First-principles data

HSE run on Cr3GaN (space group P-4m2, no. 115) finished: calculated VBM–CBM gap = 0.00 eV
RPBE run on C2Nb2Ta (space group Immm, no. 71), (103)-oriented surface, slab: large finished: E_ads of OH (RPBE) = -1.022 eV
band alignment (HSE06, as a correction to r2SCAN+rVV10) run on BiNbO6Ti (space group Pna21, no. 33), (110)-oriented surface, against: TiO2 (remark: about 0.7 eV more on a face of like energy) finished: energy barrier for hole transfer from rutile-phase TiO2 calculated with HSE06 = -2.02 eV, lowest energy barrier for charge injection from rutile-phase TiO2 with the HSE06 hybrid functional = -2.02 eV
r²SCAN run on Al4Na2O16Si4Sr (space group Iba2, no. 45) finished: heat of formation = -3.12 eV per atom